Simulation summary

Crystal  Space group  Case  Functional  Remark  Result
Tl2MnGeCl6  R-3, No. 148  -  PBEsol+DMFT  not the ground state  maximum PM-phase persistent d-shell moment 4.836 μB; maximum short-time (τ = 0) d-shell moment 4.853 μB
TaMoRh8 intermetallic  Cmmm, No. 65  -  PBEsol+DMFT  -  maximum PM-phase persistent d-shell moment 0.143 μB; maximum short-time (τ = 0) d-shell moment 1.759 μB; quasiparticle mass enhancement 1/Z 1.204
Sc3Fe7Ga2 intermetallic  C2/m, No. 12  neutral Sc vacancy (20-fold site), supercell size: 36 atoms  PBEsol+DMFT  -  maximum PM-phase persistent d-shell moment 1.357 μB; maximum short-time (τ = 0) d-shell moment 2.171 μB
layered hexagonal MgMoN2  -  Pt atom occupying a Mg lattice site, 1-in-8 replacement  PBEsol+DMFT  -  maximum PM-phase persistent d-shell moment 0.026 μB; maximum short-time (τ = 0) d-shell moment 1.683 μB